Q: What does PBEsol0 give for monoclinic indium niobate (InNbO₄) (P2/c)?
A: The calculated widest gap in the density of states around E_F is 5.507 eV and the calculated HOMO-LUMO gap is 5.507 eV.

Q: What does rVV10 give for monoclinic arsenic(III) selenide (As₂Se₃) (C2/m)?
A: The calculated widest gap in the density of states around E_F is 0.570 eV and the calculated HOMO-LUMO gap is 0.570 eV.
In experiments on As2Se3 (amorphous), the optical gap is 1.7 eV (optical absorption edge).

Task: estimate the HSE result for V substituting for Zn (site 2 of 3) in Zn3Mo2O9 (P21/m) (1 in 6).
Answer: calculated widest gap in the density of states around E_F 2.217 eV, calculated HOMO-LUMO gap 1.528 eV, total magnetization of the cell 3 Bohr magnetons and largest on-site spin moment 2.416 Bohr magnetons

Task: estimate the rVV10 result for Se at a substitutional site (SeC) in rhombohedral graphite (carbon) (R-3m) (1 out of 50).
Answer: calculated widest gap in the density of states around E_F 0.386 eV and calculated HOMO-LUMO gap 0.386 eV
In the lab, undoped C (diamond, Fd-3m) shows a band gap of 5.48 eV (298 K).

Task: estimate the PBE0 result for monoclinic CdHgZn₂Se₄ (Pm).
Answer: calculated widest gap in the density of states around E_F 1.829 eV and calculated HOMO-LUMO gap 1.829 eV

Q: What does SOGGA give for substitutional Si on the In site (SiIn) (site 3 of 3) in monoclinic In₃GaAl₄As₈ (Cm) (1 out of 6) (remark: doubtful)?
A: The calculated widest gap in the density of states around E_F is 0.481 eV.

Q: What does evGW@r2SCAN give for triclinic LiCl₂ (P-1)?
A: The calculated widest gap in the density of states around E_F is 6.885 eV and the calculated HOMO-LUMO gap is 6.885 eV.

Q: What does GGA-PBEsol give for a neutral O vacancy (VO) (site 3 of 4) in monoclinic MgZrNb₂O₈ (P2) (simulation box of 48 atoms)?
A: The calculated widest gap in the density of states around E_F is 3.078 eV and the calculated HOMO-LUMO gap is 0.000 eV.